Calculations on Sc6O5 (C2/m) with r²SCAN yield an electrons per atom (filled shells, Sc 3d) of 1.8, a band centre from the Fermi level (filled shells, Sc 3d) of -3.21 eV, an electrons per atom (filled shells, O 2p) of 5.0 and a band centre from the Fermi level (filled shells, O 2p) of -7.21 eV.
With r²SCAN+rVV10, we obtain for LiTl₂AcCl₆ (P2₁/c, No. 14) an electrons per atom (filled shells, Tl 6s) of 1.9, a band centre from the valence band top (filled shells, Tl 6s) of -2.73 eV, an electrons per atom (filled shells, Tl 6p) of 0.7, an electrons per atom (filled shells, Ac 6d) of 1.6, an electrons per atom (filled shells, Ac 5f) of 0.5 and a band centre from the valence band top (filled shells, Ac 5f) of -1.55 eV.
With r²SCAN, we obtain for Sc₁₂CuIn₃ (P4/mmm, No. 123) an electrons per atom (filled shells, Sc 3d) of 1.9, a band centre from the Fermi level (filled shells, Sc 3d) of -1.05 eV, an electrons per atom (filled shells, Cu 3d) of 9.7, a band centre from the Fermi level (filled shells, Cu 3d) of -2.87 eV, an electrons per atom (filled shells, In 5s) of 1.3 and a band centre from the Fermi level (filled shells, In 5s) of -5.85 eV.
Calculations on La₃Cr₂CmV₂O₁₂ (Pmm2, No. 25) with r²SCAN+U yield an electrons per atom (filled shells, La 5d) of 1.1, a band centre from the valence band top (filled shells, La 5d) of -4.88 eV, an electrons per atom (filled shells, La 4f) of 0.2, a band centre from the valence band top (filled shells, La 4f) of -3.63 eV, an electrons per atom (filled shells, Cr 3d) of 4.1 and a band centre from the valence band top (filled shells, Cr 3d) of -3.45 eV.
With r²SCAN+rVV10, we obtain for HoSI (Pmmn) an electrons per atom (filled shells, Ho 5d) of 1.8, an electrons per atom (filled shells, S 3p) of 4.7, a band centre from the valence band top (filled shells, S 3p) of -1.98 eV, an electrons per atom (filled shells, I 5p) of 5.3 and a band centre from the valence band top (filled shells, I 5p) of -1.22 eV.
With r²SCAN, we obtain for Ba3ZnGa3 (C2/m) an electrons per atom (filled shells, Ga 4p) of 2.9 and a band centre from the Fermi level (filled shells, Ga 4p) of -1.49 eV.
Calculations on LiMn₂Fe₂(PO₄)₄ (Pm, No. 6) with r²SCAN+U yield an electrons per atom (filled shells, O 2p) of 5.1 and a band centre from the valence band top (filled shells, O 2p) of -4.56 eV.
Calculations on Mg₃Zr₁₂Ti (P4/mmm, No. 123) with r²SCAN yield an electrons per atom (filled shells, Zr 4d) of 3.3, a band centre from the Fermi level (filled shells, Zr 4d) of -1.27 eV, an electrons per atom (filled shells, Ti 3d) of 2.7 and a band centre from the Fermi level (filled shells, Ti 3d) of -1.20 eV.